First-principles data

SrAl (No. 63), Al_Sr⁰ defect, 32-atom host supercell by OFR2 → density of states within about 0.4 eV of the Fermi energy 0.639 states/eV per atom
Nb₁₃Pd₃ (No. 38), Mo_Nb defect (site 5 of 7), substitution level 1/26 by HSE → density of states within about 0.4 eV of the Fermi energy 0.677 states/eV per atom
HfNi₂Si₂ (No. 139), Na_Hf defect, substitution level 1/5 by HSE → density of states within about 0.4 eV of the Fermi energy 0.360 states/eV per atom
Ba₃LaO₄ (No. 2), Cl_O defect (next to 4 Ba and 2 La), substitution level 1/16 by r²SCAN → density of states within about 0.4 eV of the Fermi energy 0.274 states/eV per atom
Sc₃AsSeS (No. 44) by r²SCAN → density of states within about 0.4 eV of the Fermi energy 0.456 states/eV per atom, GH 58.21 GPa, Hill-averaged Young's modulus 144.5 GPa, mixing energy relative to Sc₃AsSe₂ and Sc₃AsS₂ in the Immm structure 4.550 meV/atom, Hill-averaged Poisson ratio 0.241, polycrystalline longitudinal elastic wave velocity vl 6.127 km s⁻¹
Nb₂VAu (No. 123), Ta_Nb defect, doped with 25% tantalum by GGA-PBEsol → density of states within about 0.4 eV of the Fermi energy 0.931 states/eV per atom
PdNb₂S₄Se₂ (No. 12), Al_Pd defect, substitution level 1/5 by rVV10 → density of states within about 0.4 eV of the Fermi energy 0.188 states/eV per atom
Ca₃ZnO (No. 166), In_Zn defect, substitution level 1/7 by HSE → density of states within about 0.4 eV of the Fermi energy 0.397 states/eV per atom
Mo2IrRh5 (Amm2), neutral Rh vacancy (site 3 of 3), 32-atom cell by SOGGA → density of states within about 0.4 eV of the Fermi energy 0.776 states/eV per atom
CuAl2-type Ta₂Ni by HSE → density of states within about 0.4 eV of the Fermi energy 0.676 states/eV per atom
Hf₄Zr₄CN₇ (No. 8) by r²SCAN → density of states within about 0.4 eV of the Fermi energy 0.287 states/eV per atom
Nb₃Fe₇CoAl (No. 156), Al_Fe⁰ defect (next to 6 Fe), 36-atom host supercell by r²SCAN (remark: not the ground state) → density of states within about 0.4 eV of the Fermi energy 0.761 states/eV per atom, degree of spin polarisation around EF 18.98 %, total spin magnetic moment of the cell 46.01 μ_B, maximum site-projected spin moment 2.544 μ_B
ordered Hf₀.₅Ti₀.₅Se₁.₅Te₀.₅ (No. 11), In_Ti defect, substitution level 1/4 by r²SCAN (remark: doubtful: the average over energy may be far from the value at the Fermi level itself, and can even change the other way) → density of states within about 0.4 eV of the Fermi energy 0.256 states/eV per atom
AsP (No. 11) by r2SCAN+D3(BJ) → density of states within about 0.4 eV of the Fermi energy 0.153 states/eV per atom
Y₃Sb (No. 1), Yᵢ⁰ defect, 32-atom host supercell by GGA-PBEsol → density of states within about 0.4 eV of the Fermi energy 1.168 states/eV per atom
Ba₅Mg₄In₄ (No. 12) by r2SCAN+SOC → density of states within about 0.4 eV of the Fermi energy 0.769 states/eV per atom
NiIn₆Bi₂ (No. 157), Biᵢ⁰ defect, 27-atom host supercell by GGA-PBEsol (remark: doubtful: the cell, or its vacuum, may be too small for this result) → density of states within about 0.4 eV of the Fermi energy 0.453 states/eV per atom
TaTi₃C₄ (No. 65), V_Ti⁰ defect (site 1 of 2), 32-atom host supercell by HSE → density of states within about 0.4 eV of the Fermi energy 0.179 states/eV per atom
SnGe2 (Cm) by rMS-RPBEl → density of states within about 0.4 eV of the Fermi energy 0.105 states/eV per atom
FeNi₂ (No. 189), V_Fe⁰ defect (site 2 of 2), 27-atom host supercell by r²SCAN → density of states within about 0.4 eV of the Fermi energy 0.782 states/eV per atom, degree of spin polarisation around EF -65.44 %, total spin magnetic moment of the cell 35.96 μ_B, maximum site-projected spin moment 3.239 μ_B
AuSb (R-3m), Sn substituting for Sb, 1 in 14 by GGA-PBEsol → density of states within about 0.4 eV of the Fermi energy 0.426 states/eV per atom
SrCuBi (No. 129) by GGA-PBEsol → density of states within about 0.4 eV of the Fermi energy 0.179 states/eV per atom
ScRhCu4 (F-43m), neutral Rh-on-Cu antisite, 24-atom cell by HSE → density of states within about 0.4 eV of the Fermi energy 0.399 states/eV per atom
MoPd₂ (No. 139), V_Pd⁰ defect, 27-atom host supercell by r²SCAN → density of states within about 0.4 eV of the Fermi energy 0.736 states/eV per atom